DFT results

At the transition-state theory on rev-vdW-DF2//r2SCAN+rVV10 level, the etch step (*O)3GeF + HF(g) → (*O)2GeF2 + *OH (HF breaking the Ge-O back bond; Ge in place of the reacting Si atom) on α-cristobalite SiO<sub>2</sub>(101) slab terminated by 4.9 single Si–OH groups per nm² of surface (1.63 nm² supercell) (remark: r2SCAN+rVV10 missed its lab check on barriers; a lower path may exist) shows a log10 of the reaction rate per free site in s⁻¹ from the gas phase at 1 Torr and 25 °C of -9.0, a log10 of the reaction rate per free site in s⁻¹ from the gas phase at 1 Torr and 250 °C of -4.2, a log10 of the reaction rate per free site in s⁻¹ from the gas phase at 1 Torr and 600 °C of -1.5, a log10(k/s⁻¹) for barrier crossing from the adsorbed state at 25 °C of -8.9, a log10(k/s⁻¹) for barrier crossing from the adsorbed state at 250 °C of 0.1 and a log10(k/s⁻¹) for barrier crossing from the adsorbed state at 600 °C of 4.9.